Computed values

amorphous SiO2 with one OH group to six Si (modelled as Si36O75H6), reaction Si-OH + CH3OH → Si-OCH3 + H2O of one molecule with one Si-OH bond, at one 1.62 Å bond picked for a low product, with the attacked Si bonded to 4 O, and the leaving O to 1 H and 1 Si at an angle of 115° to the bond, with the molecule beside it, before it reacts by r2SCAN+rVV10 (remark: the glass is a bond-switching model) => internuclear distance r between the attacked silicon and the leaving oxygen 1.61 Å, interatomic distance from the attacked Si center to the O of the reacting molecule 3.44 Å, distance of the transferred hydrogen atom from the molecule's oxygen atom 0.97 Å, distance between the leaving O and the transferred H 3.02 Å
organosilicate glass (SiCOH) with CH2 as a quarter of its bridges (modelled as Si32C16O48H32), reaction Si-O + H2S → Si-SH + H-O of one molecule with one Si-O bond, at one 1.64 Å bond picked for a low transition state, with the attacked Si bonded to 3 O and 1 C, and the leaving O to 2 Si at an angle of 135° to the bond, with the molecule beside it, before it reacts by r2SCAN+rVV10 (remark: the glass is a bond-switching model) => internuclear distance r between the attacked silicon and the leaving oxygen 1.64 Å, interatomic distance from the attacked Si center to the S of the reacting molecule 4.16 Å, distance of the transferred hydrogen atom from the molecule's sulfur atom 1.34 Å, distance between the leaving O and the transferred H 2.40 Å